[hybrid DFT (HSE06)] 4H-silicon carbide (space group P63mc), point defect N_i, 4H polytype, charge 0, spin 1/2, about Cs symmetry, nucleus: Si with 4 C at 1.87 to 1.89 Å, 3.09 Å from the atom with the most spin: atomic spin population (Voronoi partitioning) = 0.001 electrons, integrated s spin density inside the atomic PAW sphere = 0.001 electrons
[PBEsol + Boltzmann transport with a constant mean free path] NbRuP (space group Pnma), r2SCAN structure, axes b < a < c (remark: not checked against measurements): transverse ordinary magnetoresistance Δρ/ρ0 (three-axis mean, B × mean free path = 100 T·nm) = 2.1 %, transverse ordinary magnetoresistance Δρ/ρ0 (three-axis mean, B × mean free path = 1000 T·nm) = 69 %, orbital LMR at B × MFP = 100 T nm (mean of three axes) = 0.75 %, orbital LMR at B × MFP = 1000 T nm (mean of three axes) = 12 %
[ωB97X-D3(BJ)] product complex of the gas-phase silylation Ni(CH2CHCH2)Cp + SiH4 → Ni(CH2CHCH2)(SiH3) + CpH, singlet: length of the Ni–C bond that is cleaved in the reaction = 1.99 angstrom, Mayer bond order of the reaction's scissile Ni–C bond = 1.18, length of the H–Si bond that is cleaved in the reaction = 2.75 angstrom, Mayer bond order of the reaction's scissile H–Si bond = 0.00, r(Ni–Si) for the bond made in the reaction = 2.24 angstrom, MBO of the Ni–Si bond that forms in the reaction = 0.71
[LAK on r2SCAN geometries] amorphous InGaZnO4, In atom (neighbours O at 2.06, 2.07, 2.16, 2.22 and 2.25 Å; nearest metal In at 3.15 Å; 4.41 Å from the defect) at an O vacancy (charge +1; the missing O was bonded to 1 In, 1 Ga and 1 Zn; nearest metals Ga at 1.7 Å, Zn at 2.1 Å, In at 2.2 Å, Zn at 2.8 Å and Zn at 3.0 Å) (remark: not checked against measurements; a learned potential made the glass; the isotropic part lacks core polarization; this form is never the stable one in HSE06): a_iso(¹¹⁵In) = 53.7 MHz, smallest-magnitude principal value of the ¹¹⁵In hyperfine tensor = 51.5 MHz, intermediate-magnitude principal value of the ¹¹⁵In hyperfine tensor = 51.7 MHz, strongest principal hyperfine coupling to the indium-115 nucleus = 57.9 MHz
[scalar-relativistic r2SCAN] an isolated pair of neutral Al and Mo atoms, lowest electronic state found, positive if the Mo end is positive: μ at 1.8 Å separation = 2.16 D, μ at 2 Å separation = 0.86 D, μ at 2.2 Å separation = 1.09 D, μ at 2.4 Å separation = 1.28 D
[ωB97X-D3(BJ)] gaseous Mo(cod)(CO)3⁺, doublet, cation of: tricarbonyl(1,5-cyclooctadiene)molybdenum: ZPVE = 5.686 eV
[ωB97X-D3(BJ)] gaseous TaCl3Br2⁺, doublet, rearranged, cation of: dibromotrichlorotantalum: Hirshfeld charge of the tantalum atom = 0.62 e, minimum Hirshfeld charge on a single Cl atom = 0.00 e, highest q_Hirshfeld among the Cl atoms = 0.05 e, minimum Hirshfeld charge on a single Br atom = 0.14 e, highest q_Hirshfeld among the Br atoms = 0.16 e, Hirshfeld spin population on the Ta atom = 0.01
[HSE06 on r2SCAN+rVV10 geometries] layered hexagonal (held flat) Al0.83Sc0.17N with Gd on 16.7% of the cation sites, stress-free, one quasi-random Al32Sc8Gd8N48 cell (remark: not checked against measurements; 4f levels left out): valence band top measured from that of the wurtzite phase, using anion alignment = 1.06 eV, ΔCBM vs. wurtzite, anion alignment = -0.62 eV
[ωB97M-V//r2SCAN+rVV10] SnF4 (001) surface, reaction Sn* + F* + Hacac(g) → Sn(acac)* + HF(g) at a top Sn atom (originally bonded to 6 F), 1.65 nm² cell (remark: not checked against measurements): ΔE_uptake of the ligand = -0.68 eV
[DFT-PBEsol] antipolar orthorhombic (Pbca) ZrO2 with La on 6.25% of the cation sites, Y on 6.25% of the cation sites and compensating vacancies on 3.12% of the O sites, stress-free, one quasi-random Zr28La2Y2O62 cell (remark: not checked against measurements): computed bandgap energy (counting any defect levels) = 3.76 eV
[transition-state theory on r2SCAN+rVV10] a-HfO2 with an OH site density of 6.7 sites/nm², reaction HfCl4 → HfCl3* + Cl* at a full inhibitor layer of trimethoxy(propyl)silane (bound by Si(nPr)(OMe)3 + H* → SiC5H13O2* + CH4O; 2.5 per nm²), less one molecule per cell,, 1.19 nm² cell, gas at 10 Pa (remark: not checked against measurements; from a constrained structure, not a true saddle; one patch of a glass that a learned potential made; with estimated vibrations): log10(A / s⁻¹) for the reaction from the adsorbed state at 250 °C = 12.6, log10 of the first-order rate constant for reaction of the adsorbed species, in s⁻¹, at 250 °C = 4.7
[r2SCAN + T-matrix and Boltzmann transport] beta-gallium(III) oxide, point defect As_Ga, octahedral Ga site, neutral, 1e20 defects/cm³, axes b < c < a (remark: this method missed its lab check): lattice contribution to the thermal conductivity parallel to a at 300 K = 12.9 W/(m·K), lattice contribution to the thermal conductivity along [010] at 300 K = 20.3 W/(m·K), lattice contribution to the thermal conductivity normal to both the a and b axes at 300 K = 16.6 W/(m·K)
[TASK] vacant O site near the interface of the Hf0.5Zr0.5O2/SiO2 stack on the (001) face of Si, 2.3 Å into the amorphous SiO2 from interface 3, the second interface of SiO2 with Hf0.5Zr0.5O2, at a site bonded to 2 Si (remark: one site in one model; a metastable level in HSE06; includes a wider rearrangement of the stack; not converged with the cell's size; the same calculation in HSE06 missed its lab check): Et − Ev (+2/+1), Si = 0.14 eV
[rev-vdW-DF2] H2O adsorbed on Si-terminated CoSi2(111) precovered with 16.1 Si per nm², 1.12 nm² cell (remark: this method missed its lab check on clean surfaces): adsorption energy E_ads (negative = bound) = -0.17 eV
[ωB97M-V//ωB97X-D3(BJ)] gaseous NHCl, name: chlorohydridonitrogen (remark: not checked against measurements; a ground state's spin is unsure): adiabatic ionization energy = 10.45 eV
[r2SCAN+rVV10] a shorted capacitor of polar (Pca21) Hf0.5Zr0.5O2 (001) between Mo(110) electrodes, 8 cation planes thick, ordered alloy, bcc Mo strained to fit the film, abrupt single-domain model, polarization counted from cubic fluorite, with 1/2 O added for each outermost cation at its top interface, polarized away from the top interface (remark: not checked against measurements): ratio of the out-of-plane polarization in the middle of the film to that of the bulk = 101 %